Computed values

DFT-PBEsol gives the (10-10) surface plane of Al4MgSr (space group P6/mmm, no. 191) (film thickness 16.1 Å) a density of states within about 0.2 eV of the Fermi level of 0.636 states/eV per atom.
DFT (LDA) gives the (110) surface plane of Sc4PS4 (space group I4/m, no. 87) (film thickness 11.5 Å) a density of states within about 0.2 eV of the Fermi level of 0.276 states/eV per atom.
optB88-vdW gives SnLaMg (space group P4/nmm, no. 129) a density of states within about 0.2 eV of the Fermi level of 1.084 states/eV per atom.
DFT-PBEsol predicts that the (100) surface plane of SnSeTe (space group C2/m, no. 12) (film thickness 5.8 Å) has a density of states within about 0.2 eV of the Fermi level of 0.246 states/eV per atom.
DFT (LDA) gives the (110) surface plane of CoRuMgSi (space group F-43m, no. 216) (film thickness 12.3 Å) a density of states within about 0.2 eV of the Fermi level of 0.907 states/eV per atom.
DFT-HSE06 predicts that the (100) surface plane of Mo2Ta6Hf (space group C2/m, no. 12) (film thickness 9.8 Å) has a density of states within about 0.2 eV of the Fermi level of 0.784 states/eV per atom.
DFT-PBEsol predicts that the (11-20) surface of Ti2AgCu3 (space group P3m1) (8.1 Å film) has a density of states within about 0.2 eV of the Fermi level of 0.872 states/eV per atom.
DFT-HSE06 predicts that NiPt5Ge4 (space group Amm2, no. 38) has a density of states within about 0.2 eV of the Fermi level of 0.317 states/eV per atom.
HISS gives the (10-10) surface of Cu2Al (space group P-3m1) (14.2 Å film) (remark: doubtful: the cells may differ in a second way, such as a distortion that only some of them made, so their differences needn't come from the stated change) a density of states within about 0.2 eV of the Fermi level of 0.229 states/eV per atom.
N12 predicts that the (100) surface plane of AlPdCaSi2 (space group I-4m2, no. 119) (film thickness 8.1 Å) (remark: doubtful) has a density of states within about 0.2 eV of the Fermi level of 0.319 states/eV per atom.
DFT-PBEsol predicts that AlAgBaH6 (space group F-43m, no. 216) has a density of states within about 0.2 eV of the Fermi level of 0.061 states/eV per atom.
DFT (LDA) predicts that Cr2CoTe4 (space group C2/m, no. 12) has a density of states within about 0.2 eV of the Fermi level of 0.514 states/eV per atom, a spin polarisation near the Fermi level of 14.06 % and a largest spin moment on one atom of 3.070 μB.